When Sr2Pt3CdSb4 (P-4m2) is calculated with PBEsol (remark: without LO-TO splitting), the highest optical phonon frequency at Γ is 188 cm⁻¹.

We ran r²SCAN+rVV10 on GeSc₄Se₇ (P3̄m1) (uniaxial strain ∥ [112̄0]: +0.75%) and found that its cell volume per atom is 24 Å³/atom.

When BaSrCeFeO6 (F-43m) is calculated with r2SCAN, the formation energy is -2.8 eV atom⁻¹.

We ran HSE06 on Al₄Cu₂Co (C2/m) (+3% (001) biaxial strain) and found that its density of states within about 0.2 eV of the Fermi energy is 0.312 states/eV per atom.